Simulation summary

| formula | symmetry | system | theory | defect's formation energy in mid-gap, under the growth that favours it [eV] | interstitial's formation energy in mid-gap, from its element [eV] |
|---|---|---|---|---|---|
| Bi3SbTe6 | R-3m | Cu interstitial defect | the study of a defect (r2SCAN+rVV10, against HSE06's band edges) | 0.53 | 0.53 |